Computed values

## a-InGaZnO4 obtained at a quenching rate of 3 K ps⁻¹, O atom (neighbours Ga at 1.96 Å (which has 5 O), In at 2.16 Å (5 O), In at 2.19 Å (6 O), In at 2.21 Å (4 O); 2.52 Å from the defect) at an O vacancy holding one H (charge +1; as H on metal; the missing O was bonded to 3 Ga; nearest metals Ga at 1.6 Å, Ga at 2.1 Å, Ga at 2.7 Å, Ga at 2.8 Å and In at 3.3 Å)
HSE06 on r2SCAN geometries results
remark: such values missed their lab check; a learned potential made the glass; includes a lasting rearrangement of the glass; the sign means little, as η is near 1
quadrupole coupling C_Q of ¹⁷O: -1.90 MHz
field-gradient asymmetry η: 0.94